DFT results

compound	system	method	remark	log10 of the uptake rate on TaN(100) over that on SiO2 (150 °C)
bare cubic TaN(100), distorted versus amorphous SiO2 with 4.1 OH per nm²	initial uptake of methoxo(methyl)bis(methylcyclopentadienyl)hafnium with no inhibitor, at 10 Pa precursor	transition-state theory on rev-vdW-DF2//r2SCAN+rVV10 (no better than guessing on published processes)	this method missed its lab check on sticking probabilities; first steps on ideal surfaces, not a film's selectivity; one patch of a glass that a learned potential made; the reference surface relaxed to a lower form; the slab has a lower form; this approach missed its lab check on selectivity; uptake on TaN(100) may be too high	0.1